DFT results

We ran HISS + one-dimensional multiphonon theory with HSE06 coupling on the C(Si)–V(O) pair in α-quartz O₂Si [P3₂21, trigonal] (net spin 0 μB at charge 0 and 1 μB at charge -1, in a metastable form at charge 0) (remark: it has rearranged away from the named sites; such values missed their lab check badly, and real capture can be far faster) and found that its electron capture cross section by direct multiphonon emission at room temperature for the defect in charge state 0 is 4.6e-20 cm².
We ran HSE06 + one-dimensional multiphonon theory on the Ta(Hf) defect in ordered Hf₀.₅Zr₀.₅O₂ [Pc, monoclinic] (net spin 1 μB at charge -2 and 0 μB at charge -3) (remark: one charge is never the lowest (negative U); the carrier changes its orbital on the way; from an extrapolated curve; such values missed their lab check badly, and real capture can be far faster) and found that its electron capture cross section by direct multiphonon emission at room temperature for the defect in charge state -2 is 4e-19 cm², its electron capture cross section by direct multiphonon emission at 150 K for the defect in charge state -2 is 6e-22 cm², its electron capture cross section by direct multiphonon emission at 450 K for the defect in charge state -2 is 6.1e-18 cm², its electron capture coefficient C_n at room temperature by direct multiphonon capture, initial charge state -2 is 3.4e-12 cm³/s and its thermal activation energy of σ_n near 300 K, electron capture at q = -2 is 0.20 eV.
We ran HISS + one-dimensional multiphonon theory with HSE06 coupling on the Au(Ga) defect in AsGa (net spin 2 μB at charge 0 and 1 μB at charge -1) (remark: the spin is unsure; from an extrapolated curve; other routes probably dominate; such values missed their lab check badly, and real capture can be far faster) and found that its hole trapping cross-section at room temperature, direct multiphonon mechanism, trap charge -1 before capture is 1.1e-16 cm².
When the Cd(Sn) defect in rutile O₂Sn [P4₂/mnm, tetragonal] (net spin 1 μB at charge -1 and 0 μB at charge -2) is calculated with HSE06 + one-dimensional multiphonon theory (remark: such values missed their lab check badly, and real capture can be far faster), the electron capture cross section by direct multiphonon emission at room temperature for the defect in charge state -1 is 4.5e-20 cm², the electron capture cross section by direct multiphonon emission at 150 K for the defect in charge state -1 is 7e-21 cm², the electron capture cross section by direct multiphonon emission at 450 K for the defect in charge state -1 is 1.9e-19 cm², the electron capture coefficient C_n at room temperature by direct multiphonon capture, initial charge state -1 is 1.1e-12 cm³/s and the thermal activation energy of σ_n near 300 K, electron capture at q = -1 is 0.08 eV.
When the In(P) defect in InP (net spin 2 μB at charge 0 and 1 μB at charge -1) is calculated with DD-r2SCAN + one-dimensional multiphonon theory with HSE06 coupling (remark: from an extrapolated curve; other routes probably dominate; such values missed their lab check badly, and real capture can be far faster), the electron capture cross section by direct multiphonon emission at room temperature for the defect in charge state 0 is 1.5e-19 cm² and the hole trapping cross-section at room temperature, direct multiphonon mechanism, trap charge -1 before capture is 9e-23 cm².
When S on C's site next to interstitial N in 4H-SiC [P63mc] (on the hexagonal site of C, net spin 1 μB at charge 0 and 0 μB at charge -1, in a metastable form at charge 0) is calculated with HSE06 + one-dimensional multiphonon theory (remark: one charge is never the lowest (negative U); such values missed their lab check badly, and real capture can be far faster), the electron capture cross section by direct multiphonon emission at room temperature for the defect in charge state 0 is 1.7e-18 cm², the electron capture cross section by direct multiphonon emission at 150 K for the defect in charge state 0 is 1.2e-18 cm², the electron capture cross section by direct multiphonon emission at 450 K for the defect in charge state 0 is 3.2e-18 cm², the electron capture coefficient C_n at room temperature by direct multiphonon capture, initial charge state 0 is 3.3e-11 cm³/s and the thermal activation energy of σ_n near 300 K, electron capture at q = 0 is 0.03 eV.
When the Au(Si)–N(Si) pair in Si (net spin 2 μB at charge 0 and 1 μB at charge -1) is calculated with DD-r2SCAN + one-dimensional multiphonon theory with HSE06 coupling (remark: the spin is unsure; from an extrapolated curve; such values missed their lab check badly, and real capture can be far faster), the electron capture cross section by direct multiphonon emission at room temperature for the defect in charge state 0 is 9.4e-19 cm².
We ran HSE06 + one-dimensional multiphonon theory on the V(Zr) defect in zircon (O₄SiZr) (net spin 1 μB at charge -1 and 0 μB at charge -2) (remark: one charge is never the lowest (negative U); the carrier changes its orbital on the way; from an extrapolated curve; near or past the s-wave limit, so it only shows fast capture; such values missed their lab check badly, and real capture can be far faster) and found that its hole trapping cross-section at room temperature, direct multiphonon mechanism, trap charge -2 before capture is 1.9e-12 cm², its hole trapping cross-section at 150 K, direct multiphonon mechanism, trap charge -2 before capture is 3.7e-12 cm², its hole trapping cross-section at 450 K, direct multiphonon mechanism, trap charge -2 before capture is 1.3e-12 cm², its direct multiphonon rate coefficient for hole capture at room temperature into the defect with initial charge q = -2 is 1.1e-05 cm³/s and its thermal activation energy of σ_p near 300 K, hole capture by the defect in charge state -2 is -0.03 eV.